Simulation summary

| Compound | Space group | Method | R2SCAN gap with the coupling [eV] |
|---|---|---|---|
| trigonal SrCdSbH | P3m1 | r²SCAN+SOC | 1.35 |